Compound	System	Functional	Remark	Result
SiH4 adsorbed on α-quartz SiO2(0001) with 9.7 F per nm²	coverage 0.70 per nm², intact	r2SCAN+rVV10	not checked against measurements	adsorption energy (negative if bound) -0.17 eV
Si2H6 adsorbed on Ru(0001) precovered with 2.5 acac per nm²	1.59 nm² cell, acac: acetylacetonate	RPBE//rev-vdW-DF2	the same calculation in rev-vdW-DF2 missed its lab check on clean surfaces; an adsorbate has partly split; an adsorbed state may be short-lived; it may split as it lands	adsorption energy E_ads (negative = bound) -2.89 eV
Ta(NtBu)(NEt2)3 adsorbed on amorphous Al2O3 with 7.2 OH per nm²	not dissociated, surface concentration 0.45E14 cm-2	ωB97M-V//r2SCAN+rVV10	not checked against measurements; one small patch, and a learned potential made the glass; the surface is metastable, as it has a lower form; at best metastable, as a reacted form is lower in r2SCAN+rVV10	adsorption energy (negative if bound) -1.44 eV
tricarbonyl(2,3-dimethylbutadiene)ruthenium adsorbed on hydroxylated monoclinic HfO2(-111), with 2.3 terminal OH and 2.3 bridging OH per nm²	not dissociated, surface concentration 0.76E14 cm-2	ωB97M-V//r2SCAN+rVV10	not checked against measurements	adsorption energy (negative if bound) -1.11 eV
Si(OEt)4 adsorbed on β-Si3N4(0001) with 6.0 F and 6.0 NH per nm²	not dissociated, surface concentration 0.67E14 cm-2	r2SCAN+rVV10	not checked against measurements	adsorption energy (negative if bound) -0.85 eV
Sn(NMe2)4 adsorbed on bare Mo(110)	not dissociated, surface concentration 0.89E14 cm-2	r2SCAN+rVV10	this method missed its lab check; at best metastable, as a reacted form is lower in r2SCAN+rVV10	adsorption energy (negative if bound) -3.77 eV
iPrOH adsorbed on 4H-SiC(0001), with one H on each top Si atom	not dissociated, surface concentration 1.02E14 cm-2	rev-vdW-DF2//r2SCAN+rVV10	not checked against measurements	adsorption energy (negative if bound) -0.24 eV
pyridine adsorbed on Si(111), with one CH3 on each top Si atom	not dissociated, surface concentration 0.87E14 cm-2	ωB97M-V//r2SCAN+rVV10	not checked against measurements	adsorption energy (negative if bound) -0.38 eV